Computed values

BaPtAuBiSb (P21/m) by r2SCAN+rVV10 => quadrupole coupling size (Bi) 320 MHz, highest NQR line (Bi) 53.3 MHz, field gradient Vzz (Sb) -3.48 ×10²¹ V/m², field gradient's asymmetry (Sb) 0.02, quadrupole coupling size (Sb) 45.7 MHz, highest NQR line (Sb) 13.7 MHz